DFT results

Compound; Symmetry; Case; Method; Remark; Average carrier speed at the Fermi level [×10⁵ m/s]
GeRh3Y2; R-3m, #166; r2SCAN structure; HSE06; -; 6.01
LiPt2; Fd-3m, #227; r2SCAN structure; LAK; -; 8.57
γ-zirconium monohydride; -; r2SCAN structure; r2SCAN+SOC; -; 4.42
BCuIr; Fdd2, #43; r2SCAN structure, axes c < a < b; r2SCAN+SOC; -; 4.39
AuTlSb; Pna21; r2SCAN structure, axes c < a < b; HSE06; without dispersion, so weakly bound layers or chains may lie too far apart; 5.90
B8Nb7Ru6; P6/m, #175; r2SCAN structure; PBEsol; -; 2.65
BaSb2; P21/m, #11; r2SCAN structure, axes b < a < c; HSE06; "without dispersion, so weakly bound layers or chains may lie too far apart; its Fermi surface is small, so slight doping could change this greatly; this method found a gap on its coarse mesh, which may be false"; 3.71
Hf5Sn4; P63/mcm, #193; r2SCAN structure; r2SCAN; -; 4.54
Nb5Ge3; I4/mcm; r2SCAN structure; PBEsol; -; 3.48
Y2Zn17; R-3m, #166; r2SCAN structure; r2SCAN+SOC; -; 7.86
Heusler Au2InY; -; r2SCAN structure; HSE06; -; 10.5
CdPPd5; P4/mmm, #123; r2SCAN structure; HSE06; -; 8.03
LaPtIn; P-62m; r2SCAN structure; LAK; -; 4.17
Au2Sn2Sr; P4/nmm, #129; r2SCAN structure; r2SCAN+SOC; -; 8.25
pyrochlore bismuth iridate; -; r2SCAN structure; LAK; -; 3.39
Ag16Ca6N; Im-3m, #229; r2SCAN structure; r2SCAN; -; 5.72
MgPd2; Pnma, #62; r2SCAN structure, axes b < a < c; PBEsol; -; 7.22
Hf5ZnSb3; P63/mcm; r2SCAN structure; r2SCAN+SOC; -; 3.42
CaInRh; Pnma, #62; r2SCAN structure, axes b < a < c; LAK; -; 5.91
GeHfRh; P-62m, #189; r2SCAN structure; r2SCAN+SOC; -; 3.14
Ge3IrLa; I4mm, #107; r2SCAN structure; r2SCAN; -; 6.47
Cu4MgSn; F-43m, #216; r2SCAN structure; r2SCAN+SOC; -; 8.58
As2BaCu4; R-3m, #166; r2SCAN structure; r2SCAN; -; 5.66
C4OsSc3; C2/m, #12; r2SCAN structure, axes b < c < a; r2SCAN+SOC; -; 4.43